DFT results

compound	symmetry	functional	remark	magnetic moment [Bohr magnetons per atom]
wolframite-type MoNiO₄	-	DFT-r2SCAN	-	0.00
Heusler BiPd₂Ho	-	DFT-r2SCAN	4f moments left out	0.00
SrGe₂Se₃	No. 8	r2SCAN+rVV10	-	0.00
TiH₄As₂O₉	No. 45	DFT-r2SCAN	-	0.00